ZrSnSe2Te2 in C2/m by optB88-vdW (remark: without LO-TO splitting) => maximum zone-center phonon frequency (no LO-TO splitting) 206 cm-1
Ga3AlP2As2 in Pmm2 by r²SCAN => maximum first-shell Ga–neighbour separation r_max 2.438 angstrom
AuGeAs2 in C2/m, +3% (100) biaxial strain, out-of-plane dimension fixed by GGA-PBEsol => theoretical bandgap 0.0 eV
ordered In0.5Ga0.5As0.25Sb0.75 in Pmm2 by PET-OMat-S (machine-learned potential) => lowest optical phonon frequency at Γ (imaginary shown as negative) 37.18 cm-1, direction-averaged lattice contribution to the thermal conductivity at 300 K 8.527 W/(m K), average κ_L at 300 K (isotopically pure) 8.580 W/(m K)